Computed values

BaCu2Bi2O8 (R-3) was studied in DFT (r2SCAN) (remark: doubtful: it includes the strain energy of another functional's geometry), where its formation energy equals -1.03 eV per atom.
Within DFT-PBEsol, MnFeNi2 (Pmmm) (remark: not the ground state) is found to have a formation energy of 0.01 eV per atom.
Sn3S2Se4 (C2/m) was studied in MACE-MPA-0+D3(BJ) (machine-learned potential), where its volume equals 24.3 Å³ per atom.
Ti3CN2 (P-3m1) was studied in PET-OMAD-S (machine-learned potential), where its elastic constant C44 equals 199.0 GPa, its Poisson's ratio (Hill average) equals 0.228, its longitudinal speed of sound in a polycrystal equals 9.633 km/s, its transverse speed of sound in a polycrystal equals 5.719 km/s and its elastic Debye temperature equals 891.2 K.